CaIrSn(10-10) slab (space group P-62m), 6.2 Å thick film by DFT-r2SCAN → average DOS within approximately ±0.2 eV of the Fermi level 0.265 states/eV per atom
Mg₅Y₃ (space group Cmmm), zinc dopant on a magnesium site (site 3 of 3), 1 out of 20 by r²SCAN+SOC (remark: doubtful: it includes the strain energy of another functional's geometry) → substitution energy E_sub -0.41 eV
alpha-OsP4 (space group P21/c), (010) surface, 18.7 Å film by HISS → IP 6.06 eV
triiron aluminide(1 0 0) slab (space group I4/mmm), 6.0 Å thick film by DFT-r2SCAN → vacuum work function 4.86 eV
hexagonal titanium diboride(10-11) slab, 6.1 Å thick film by DFT (LDA) → vacuum work function 4.80 eV [lab value: TiB2 (P6/mmm): work function = 4.1 eV (298 K)]
TiSTe (space group P2/m) by rVV10 → average DOS within approximately ±0.2 eV of the Fermi level 0.364 states/eV per atom, shear modulus (VRH average) 19.90 GPa, isotropic Young's modulus in the Voigt–Reuss–Hill (VRH) scheme 50.40 GPa, Hill-averaged Poisson ratio 0.266
Fe₂O₅Zr (space group Cmcm), neutral iron vacancy, cell size N_atoms = 48 by PBEsol+DMFT → long-time d-shell moment in the paramagnet (maximum over sites) 4.719 μ_B, largest instantaneous d-shell magnetic moment 4.745 μ_B
MoSi₆Zr₂ (space group C222) by DFT-PBEsol → min. optical phonon freq. at Γ (imag. as negative) 118.8 cm⁻¹
Nb4Pt (space group C2/m), (100) surface, 6.6 Å film by DFT-PBEsol → average DOS within approximately ±0.2 eV of the Fermi level 1.451 states/eV per atom
Ag₃RuSc₄(1 1 0) slab (space group P4/mmm), 9.2 Å thick film by DFT-r2SCAN → surface energy per unit area 1.39 J/m2
AlCr₈Zr₃ (space group P3m1), neutral chromium vacancy (site 2 of 4), 36-atom supercell, elemental reference states by MACE-MPA-0 (machine-learned potential) → E_form 1.75 eV
Pb₃SeTe₂(0 0 1) slab (space group Immm), 20.1 Å thick film by MGGAC → CBM depth below vacuum 4.29 eV